{"formula": "(001)-oriented SrTiO3/SrZrO3 perovskite superlattice", "case": "(1,3) stacking, σ = 0, Pc, pseudocubic setting, a ≤ b", "xc": "PBEsol on r2SCAN+rVV10 geometries", "remark": "not checked against measurements", "mean Born effective charge of Sr along a [e]": 2.51, "mean Born effective charge of Sr along b [e]": 2.51, "mean Born effective charge of Sr along c [e]": 2.53, "mean Born effective charge of Ti along a [e]": 5.36, "mean Born effective charge of Ti along b [e]": 5.36, "mean Born effective charge of Ti along c [e]": 5.65}